Simulation summary

Task: estimate the DFT-HSE06 result for Al_{Si}–Ni_{i} in silicon-I (charge 0, spin 1/2, about Cs symmetry, nucleus: Si with 4 Si at 2.36 Å, 5.88 Å from the atom with the most spin, mean of 2 alike).
Answer: site spin magnetisation (Voronoi-cell integration) 0.015 electrons, s-orbital spin population in the atom's PAW sphere 0.001 electrons, p-projected spin magnetization within the atom's PAW sphere 0.006 electrons and integrated d spin density inside the atomic PAW sphere 0.001 electrons